DFT results

[r²SCAN+rVV10] NiAsO₄ (I4₁md), (100) surface plane, 9.3-Å-thick slab: work function φ = 7.47 eV
[r2SCAN meta-GGA] CoIr₅ (P6̄2m), (101̄0) surface plane, 12.1-Å-thick slab (remark: not the ground state): density of states N(E) averaged over approximately EF ± 0.2 eV = 1.116 states/eV per atom, spin polarization near EF = -5.18 %, largest single-site spin moment (m_max) = 1.997 μB
[PET-OMAD-S (machine-learned potential)] Zn₇MgS₅Se₃ (P3m1), neutral selenium vacancy (V_Se) (site 2 of 3), 48-atom cell, μi = μi(pure element): energy of formation = 3.02 eV
[HSE06 hybrid DFT] SnPb₅SeS₅ (Pm): ΔHf = -0.52 eV atom⁻¹
[HSE06 hybrid DFT] Li2ZnGeS4 (C2): median energy of optical transitions = 7.553 eV
[HSE06 hybrid DFT] GaHg₂CuS₄ (I4̄), substitutional indium impurity at the mercury site (In_Hg) (site 1 of 2), site fraction 1/8: computed largest gap near EF = 0.903 eV, computed HOMO-LUMO energy gap ΔEHL = 0.000 eV
[HLE17] AlZn (P4/nmm), neutral zinc vacancy (V_Zn), 32 atoms/cell (remark: doubtful): density of states N(E) averaged over approximately EF ± 0.4 eV = 0.375 states/eV per atom
[DFT (PBEsol)] W₂Ta₃N₅ (Amm2), neutral nitrogen vacancy (V_N) (site 1 of 5), 50-atom cell, μi = μi(pure element): energy of formation = 2.45 eV
[PET-MAD-S 1.6 (machine-learned potential)] KMg2Cd2As3 (R-3m), (11-20) surface, 4.4 Å film: surface formation energy = 0.52 J m-2
[HSE06 hybrid DFT] ZnYSbO (P4/nmm), neutral yttrium vacancy (V_Y), 32-atom cell, μi = μi(pure element) (remark: doubtful: it includes the strain energy of another functional's geometry): energy of formation = 5.75 eV
[rVV10] SnZrHf₂Se₈ (P3m1), substitutional sulfur impurity at the selenium site (S_Se) (site 2 of 8), site fraction 1/24: energy of substitution = -0.56 eV
[DFT (PBEsol)] Ni₅Ce₂C₃ (P4/mbm): lattice constant a = 8.195 Å, length of lattice vector c = 3.843 Å [measured: a = 8.307, c = 3.979 Å (tetragonal)]